{"compound": "conversion of adsorbed NH3 and adsorbed oxygen into adsorbed NH2 and adsorbed OH on Co/Si-terminated CoSi(100)", "method": "optB88-vdW//rev-vdW-DF2", "remark": "the same calculation in rev-vdW-DF2 missed its lab check; a lower minimum lies just before the saddle", "activation barrier from the separately adsorbed reactants [eV]": 0.84}